Simulation summary

At the r2SCAN+SOC level, YSiGe (space group P63/mmc, no. 194) (remark: doubtful) shows a D(E) averaged from about 0.2 eV below to about 0.2 eV above E_F of 0.478 states/eV per atom.
According to r2SCAN, ZrV2S (space group Cmcm) (on the lattice of ZrTi2S) has a D(E) averaged from about 0.2 eV below to about 0.2 eV above E_F of 0.563 states/eV per atom, a Voigt–Reuss–Hill shear modulus of 76.87 GPa, an aggregate Young's modulus Y (VRH) of 186.1 GPa, a Hill-averaged Poisson ratio of 0.210, a v_L (polycrystal) of 6.058 km s⁻¹ and a transverse acoustic velocity v_T in polycrystalline form of 3.669 km s⁻¹.
According to r2SCAN+D3(BJ), TiZr2S3Se3 (space group R3, no. 146) (+1% strain applied along the [11-20] axis) has a strain energy E_s of 0.810 meV atom⁻¹ and a uniaxial stress σ (positive in tension) of 1.225 GPa.
At the r2SCAN level, ZrCo2Si3 (space group I4/mmm) shows a D(E) averaged from about 0.4 eV below to about 0.4 eV above E_F of 0.507 states/eV per atom.
According to TM, Au3Cr (space group Pm-3m, no. 221) (ε_biax = +2% in the (001) plane, all other strains zero) has a D(E) averaged from about 0.2 eV below to about 0.2 eV above E_F of 0.449 states/eV per atom, a mean carrier speed at the Fermi energy of 5.318 10⁵ m/s, a DOS spin polarization near E_F of 2.87 % and a largest local magnetic moment (spin contribution) of 3.815 μ_B.
At the PBEsol level, CsHBr2 (space group I4/mcm, no. 140) (remark: doubtful) shows a hole effective mass m_h* harmonically averaged over directions of 1.099 m_0.
According to r2SCAN, Ti3HfCN2 (space group P1, no. 1) (-0.8% strain applied along the [100] axis) has an atomic volume of 12 Å³ per atom.
According to PBEsol, CuInO (space group P21/m, no. 11) (P = 3 GPa) has a D(E) averaged from about 0.4 eV below to about 0.4 eV above E_F of 0.184 states/eV per atom.